Computed values

rocksalt InTe, -2% uniaxial strain along [111]; PBEsol; density of states within about 0.2 eV of the Fermi level 0.458 states/eV per atom; mean Fermi velocity 10.12 10⁵ m/s; energy relative to the unstrained cell 1.429 meV/atom; uniaxial stress, positive in tension -0.754 GPa
TiPtZn (space group P4mm, no. 99); r2SCAN; density of states within about 0.2 eV of the Fermi level 0.773 states/eV per atom; Drude plasma energy (mean over directions) 4.341 eV; Drude plasma energy (in the basal plane) 4.610 eV; Drude plasma energy (along c) 3.746 eV; resistivity times mean free path, ρλ (mean over directions) 10.43 10⁻¹⁶ Ω m²; resistivity times mean free path, ρλ (in the basal plane) 8.864 10⁻¹⁶ Ω m²